First-principles data

r²SCAN gives Li5Ho6CuO12 (space group No. 11) a density of 7.19 g/cm³.
HSE06 predicts that Cs2SnF4 (space group Pmmn) has a calculated band gap of 4.68 eV.